crystal	case	theory	remark	initial-state O 1s binding-energy shift (relative to its element's mean in the defect-free film) [eV]	initial-state O 1s binding-energy shift (relative to the same atom without the defect) [eV]
amorphous ternary oxide containing indium and zinc in a mole ratio of 2 to 1	O atom (bonded to 4 In; 3.62 Å from the defect) at an O vacancy holding two H (charge +2; as one H on metal and a hydroxyl; the missing O was bonded to 1 In and 2 Zn; nearest metals Zn at 1.7 Å, In at 2.1 Å, Zn at 2.5 Å, In at 3.4 Å and In at 3.5 Å)	DFT-r2SCAN	not checked against measurements; a learned potential made the glass; without the cell's charged background, about 0.2 eV higher per unit of positive charge; with the core hole its sign may differ	0.32	0.09
a-InGaZnO₄ cooled at a rate of 3 × 10¹² K/s	O atom (bonded to 3 In and 1 Ga; 3.32 Å from the defect) at interstitial H (charge +1; as a hydroxyl; nearest metals Zn at 2.3 Å, Zn at 2.4 Å, Zn at 2.5 Å, Ga at 2.6 Å and In at 2.9 Å)	DFT-r2SCAN	not checked against measurements; a learned potential made the glass; includes a lasting rearrangement of the glass; without the cell's charged background, about 0.2 eV higher per unit of positive charge; with the core hole its sign may differ	0.08	0.03
a-Ga₂O₃	O atom (bonded to 3 Ga; 3.99 Å from the defect) at an O vacancy holding two H (charge +2; as one H on metal and a hydroxyl; the missing O was bonded to 3 Ga; nearest metals Ga at 1.8 Å, Ga at 1.9 Å, Ga at 2.3 Å, Ga at 3.0 Å and Ga at 3.7 Å)	DFT-r2SCAN	not checked against measurements; a learned potential made the glass; without the cell's charged background, about 0.2 eV higher per unit of positive charge; with the core hole its sign may differ	-0.07	0.09
amorphous ternary oxide containing indium and gallium in a mole ratio of 2 to 1	O atom (bonded to 3 In and 1 Ga; 3.58 Å from the defect) at an O vacancy (charge +2; the missing O was bonded to 1 In and 2 Ga; nearest metals Ga at 2.1 Å, Ga at 2.2 Å, In at 2.3 Å, Ga at 3.2 Å and In at 3.5 Å)	DFT-r2SCAN	not checked against measurements; a learned potential made the glass; without the cell's charged background, about 0.2 eV higher per unit of positive charge; with the core hole its sign may differ	0.26	0.14
amorphous ternary oxide containing gallium and zinc in a mole ratio of 1 to 5	O atom (bonded to 2 Ga and 2 Zn; to 2 Ga and 1 Zn without the defect; 2.33 Å from the defect) at an O vacancy holding one H (charge +1; as H on metal; the missing O was bonded to 1 Ga and 3 Zn; nearest metals Ga at 1.8 Å, Zn at 2.0 Å, Zn at 2.5 Å, Zn at 2.7 Å and Ga at 3.2 Å)	DFT-r2SCAN	not checked against measurements; a learned potential made the glass; without the cell's charged background, about 0.2 eV higher per unit of positive charge; with the core hole its sign may differ	0.24	0.34
non-crystalline In–Ga–Zn oxide with [In]:[Ga]:[Zn] = 3:2:1	O atom (bonded to 2 In, 1 Ga and 1 Zn; 3.66 Å from the defect) at interstitial H (charge +1; as a hydroxyl; nearest metals Zn at 2.3 Å, Ga at 2.4 Å, In at 2.6 Å, Ga at 3.0 Å and In at 3.0 Å)	DFT-r2SCAN	not checked against measurements; a learned potential made the glass; without the cell's charged background, about 0.2 eV higher per unit of positive charge; with the core hole its sign may differ	0.65	0.02
amorphous ternary oxide containing indium and gallium in a mole ratio of 1 to 5	O atom (bonded to 3 Ga; 2.74 Å from the defect) at an O vacancy (charge +2; the missing O was bonded to 3 Ga; nearest metals Ga at 2.2 Å, Ga at 2.6 Å, Ga at 2.9 Å, Ga at 3.1 Å and Ga at 3.1 Å)	DFT-r2SCAN	not checked against measurements; a learned potential made the glass; without the cell's charged background, about 0.2 eV higher per unit of positive charge; with the core hole its sign may differ	0.98	0.39
amorphous ternary oxide containing gallium and zinc in a mole ratio of 5 to 1	O atom (bonded to 3 Ga; 3.01 Å from the defect) at interstitial H (charge -1; as a hydroxyl; nearest metals Ga at 2.4 Å, Ga at 2.6 Å, Zn at 2.7 Å, Ga at 3.0 Å and Ga at 3.2 Å)	DFT-r2SCAN	not checked against measurements; a learned potential made the glass; metals trap two of the electrons; includes a lasting rearrangement of the glass; without the cell's charged background, about 0.2 eV higher per unit of positive charge; with the core hole its sign may differ	0.50	-0.06
amorphous In-Zn oxide (In:Zn = 1:1)	O atom (bonded to 2 In and 1 Zn; 3.36 Å from the defect) at interstitial H (charge -1; as H on metal; nearest metals Zn at 1.6 Å, In at 2.0 Å, Zn at 2.4 Å, Zn at 2.7 Å and Zn at 3.1 Å)	DFT-r2SCAN	not checked against measurements; a learned potential made the glass; usually not the lowest form at this charge; includes a lasting rearrangement of the glass; without the cell's charged background, about 0.2 eV higher per unit of positive charge; with the core hole its sign may differ	-0.62	0.02
amorphous Ga-Zn oxide (Ga:Zn = 1:1)	O atom (bonded to 3 Ga; 2.98 Å from the defect) at an O vacancy (charge 0; the missing O was bonded to 2 Ga and 1 Zn; nearest metals Ga at 1.4 Å, Zn at 1.8 Å, Ga at 2.0 Å, Zn at 3.1 Å and Zn at 3.2 Å)	DFT-r2SCAN	not checked against measurements; a learned potential made the glass; with the core hole its sign may differ	-0.05	-0.20
amorphous ternary oxide containing indium and zinc in a mole ratio of 1 to 2	O atom (bonded to 3 In and 1 Zn; to 2 In and 1 Zn without the defect; 2.41 Å from the defect) at an O vacancy holding two H (charge +2; as one H on metal and a hydroxyl; the missing O was bonded to 2 In and 1 Zn; nearest metals Zn at 1.9 Å, In at 2.0 Å, In at 2.0 Å, In at 3.2 Å and Zn at 3.9 Å)	DFT-r2SCAN	not checked against measurements; a learned potential made the glass; without the cell's charged background, about 0.2 eV higher per unit of positive charge; with the core hole its sign may differ	0.65	0.80
non-crystalline In–Ga–Zn oxide with [In]:[Ga]:[Zn] = 2:1:1	O atom (bonded to 3 In and 1 Zn; 2.43 Å from the defect) at an O vacancy holding one H (charge -1; as H on metal; the missing O was bonded to 1 In, 1 Ga and 1 Zn; nearest metals Ga at 1.5 Å, In at 1.8 Å, Zn at 2.1 Å, In at 3.6 Å and In at 3.6 Å)	DFT-r2SCAN	not checked against measurements; a learned potential made the glass; it may ionize in a larger cell; metals trap two of the electrons, and in HSE06 such forms are almost never as stable as charge +1; without the cell's charged background, about 0.2 eV higher per unit of positive charge; with the core hole its sign may differ	0.10	-0.41
non-crystalline In–Ga–Zn oxide with [In]:[Ga]:[Zn] = 1:3:6	O atom (bonded to 3 Zn; 2.74 Å from the defect) at an O vacancy (charge 0; the missing O was bonded to 4 Zn; nearest metals Zn at 1.6 Å, Zn at 1.8 Å, Zn at 1.8 Å, Zn at 2.9 Å and Zn at 3.1 Å)	DFT-r2SCAN	not checked against measurements; a learned potential made the glass; with the core hole its sign may differ	-0.66	-0.19
amorphous ternary oxide containing gallium and zinc in a mole ratio of 1 to 2	O atom (bonded to 1 Ga and 3 Zn; 3.41 Å from the defect) at an O vacancy holding two H (charge 0; as two H on metals; the missing O was bonded to 2 Ga and 1 Zn; nearest metals Zn at 1.7 Å, Ga at 2.3 Å, Ga at 2.3 Å, Zn at 3.4 Å and Ga at 3.4 Å)	DFT-r2SCAN	not checked against measurements; a learned potential made the glass; with the core hole its sign may differ	0.19	-0.06
amorphous In-Zn oxide (In:Zn = 1:5)	O atom (of a hydroxyl; neighbours Zn at 2.04 Å (which has 4 O), Zn at 2.06 Å (4 O), Zn at 2.09 Å (4 O); H at 0.977 Å; 0.98 Å from the defect) at interstitial H (charge -1; as a hydroxyl; nearest metals Zn at 2.4 Å, Zn at 2.4 Å, Zn at 2.5 Å, Zn at 2.6 Å and Zn at 2.6 Å)	DFT-r2SCAN	not checked against measurements; a learned potential made the glass; it may ionize in a larger cell; metals trap two of the electrons, and in HSE06 such forms are almost never as stable as charge +1; includes a lasting rearrangement of the glass; without the cell's charged background, about 0.2 eV higher per unit of positive charge; with the core hole its sign may differ	1.11	1.41
non-crystalline In–Ga–Zn oxide with [In]:[Ga]:[Zn] = 2:1:3	O atom (neighbours Zn at 1.90 Å (which has 4 O), Zn at 1.97 Å (4 O), Zn at 1.99 Å (4 O), In at 2.17 Å (5 O); 2.78 Å from the defect) at an O vacancy holding one H (charge -1; as H on metal; the missing O was bonded to 1 In, 1 Ga and 1 Zn; nearest metals Zn at 1.7 Å, Ga at 1.7 Å, In at 2.3 Å, In at 2.8 Å and Zn at 3.2 Å)	DFT-r2SCAN	not checked against measurements; a learned potential made the glass; it may ionize in a larger cell; metals trap two of the electrons, and in HSE06 such forms are almost never as stable as charge +1; without the cell's charged background, about 0.2 eV higher per unit of positive charge; with the core hole its sign may differ	-0.38	-0.44